First-principles data

| Crystal | Space group | System | Method | Remark | Result |
|---|---|---|---|---|---|
| tetragonal Ta5Au3 | P4/mmm, No. 123 | - | LDA (VWN) | - | density of states within about 0.2 eV of the Fermi level 0.622 states/eV per atom |
| monoclinic C12H8AgN5Se3 | C2, No. 5 | - | HSE06+D3(BJ) | - | calculated band gap 1.28 eV |
| CrNi2Al3 | P4/mmm | - | GGA-PBEsol | not the ground state | energy of formation -0.43 eV/atom |
| Al7P4Sb3 | R3 | - | mBJ | - | hole mass (harmonic mean over directions) 0.396 m_e |
| ilmenite-type MgGeO3 | R-3 | -1% uniaxial strain along [0001] | HSE | - | mean transverse strain 0.167 % |
| orthorhombic W2MoReSe8 | Imm2, No. 44 | - | r2SCAN+D3(BJ) | - | density of states within about 0.4 eV of the Fermi level 0.219 states/eV per atom |
| La5P4Sb | R-3m | - | GGA-PBEsol | - | density of states within about 0.2 eV of the Fermi level 0.222 states/eV per atom |
| orthorhombic Ge5Si4C | Imm2, No. 44 | - | MACE-MPA-0 (machine-learned potential) | - | lowest optical phonon at the zone centre (negative if imaginary) 67.98 cm⁻¹ |